Simulation summary

With DFT-PBEsol, we obtain for the point defect Fᵢ⁰ in Al₃GaCdZnO₈ (space group R3m) (28-atom simulation cell, with respect to the elemental phases) a formation energy of 1.4 eV.
With DFT-r2SCAN, we obtain for Hf5GeN8 (space group R-3m) an average volume per atom of 13 Å3/atom.
Calculations on a two-dimensional crystal of PtSnS₂Se₂ (space group Pm) (number of layers: 1) with rev-vdW-DF2 (remark: doubtful) yield an EA of 5.2 eV.
Calculations on the point defect As_Ge (site 1 of 2) in Si₃C₂Ge (space group Pm) (site fraction 1/4) with DFT-PBE yield an a-axis length of 5.991 angstrom, a unit-cell edge length b of 3.298 angstrom, a length of lattice vector c of 8.188 angstrom, a mean dopant–neighbour distance over the 4 closest atoms of 2.331 angstrom and a ΔV/V (per-atom volumes) of 0.095 %.
With vdW-DF2, we obtain for a neutral Li-on-Ag antisite in Li4AgCuBi2 (space group R3m) (32-atom cell, from the pure elements) (remark: doubtful: it includes the strain energy of another functional's geometry) a formation energy of -1.0 eV.
Calculations on a neutral Cd vacancy in Be3CdS2Te2 (space group R3m) (32-atom cell, from the pure elements) with DFT-PBE (remark: doubtful) yield a formation energy of 2.2 eV.
With MS2, we obtain for the (112̄0) surface of Cd₅S₃Se₂ (space group R3m) (6.4 Å slab) (remark: doubtful: it includes the strain energy of another functional's geometry) an E_surf of 0.4 J/m2.
Experiment gives CeB6 (Pm-3m) an ordered moment of 0.7 μB (CaB6 type, for Ce, 1.3 K). Calculations on CeB₆ (space group Pm3̄m) with DFT-PBE yield a largest atomic spin magnetic moment of 0.600 μB.
With PET-OMAD-S (machine-learned potential), we obtain for the point defect Sc_Zr in Mo₄ZrHf (space group F4̄3m) (site fraction 1/4) a ΔE_sub of 0.3 eV.
With optB86b-vdW, we obtain for a two-dimensional crystal of Pt₃SSe₅ (space group Cm) (layer count 2) (remark: doubtful) an EA of 4.9 eV.
With DFT-PBEsol, we obtain for the (110) surface of CuGa₂ (space group Fm3̄m) (10.2 Å slab) a vacuum work function of 4.5 eV.
With SevenNet-l3i5 (machine-learned potential), we obtain for TiSiN₂O (space group P2₁) a Debye temperature ΘD from the average sound velocity of 541.1 K.
Calculations on NiCu2 (space group Immm) with DFT-PBEsol (remark: doubtful) yield a density of electronic states g(E) within roughly 0.2 eV on either side of the Fermi level of 0.558 states/eV per atom.
Calculations on GeSiO₄ (space group C2) with HSE06@PBE yield a calculated band gap of 6.0 eV.
With DFT-PBEsol, we obtain for W₃Ta₂Ti (space group P2/m) a density of electronic states g(E) within roughly 0.2 eV on either side of the Fermi level of 1.001 states/eV per atom.
Calculations on the (001) surface of orthorhombic SnCa₂ (4.8 Å slab) with DFT-PBE yield a vacuum work function of 2.4 eV.
With LAK, we obtain for SnTiO₄ (space group P2₁/c) a calculated band gap of 2.5 eV.
With PET-MAD-S 1.6 (machine-learned potential), we obtain for Ag₄Br₃Cl (space group P4̄3m) a largest normal-mode wavenumber at the simulation cell's Brillouin-zone center of 173.9 1/cm and an enthalpy of mixing ΔH_mix from the F4̄3m end members AgBr and AgCl of 0.815 meV/atom.
Calculations on a two-dimensional crystal of CdI2-type MgCl₂ (layer count 4) with DFT (LDA) yield an EA of 3.4 eV.
With DFT-PBE, we obtain for the point defect Sn_Ga (site 4 of 4) in AlGa₂As₃ (space group P1) (site fraction 1/8) an a-axis length of 4.128 angstrom, a unit-cell edge length b of 7.124 angstrom, a length of lattice vector c of 10.85 angstrom, a mean dopant–neighbour distance over the 4 closest atoms of 2.662 angstrom and a ΔV/V (per-atom volumes) of 3.229 %.
With PW91, we obtain for the point defect Sc_Ca in hexagonal Laves phase Mg₂Ca (site fraction 1/12) (remark: doubtful: it includes the strain energy of another functional's geometry) a ΔE_sub of 0.7 eV.
Calculations on NiMnCu₂As₂ (space group P2₁/m) with DFT (LDA) (remark: doubtful: it includes the strain energy of another functional's geometry) yield a ΔEf of 0.1 eV/atom.
Calculations on a two-dimensional crystal of Mo₃Te₂Se₄ with DFT-PBE (remark: doubtful: the cell and its end members may not have kept one structure) yield a mixing enthalpy ΔH_mix with respect to MoTe₂ and MoSe₂ in the same 2D structure of 6.882 meV/atom.
With r²SCAN+D4, we obtain for a sheet of InGaSSe (space group R3m) (4 layers) (remark: doubtful) an IP of 4.7 eV.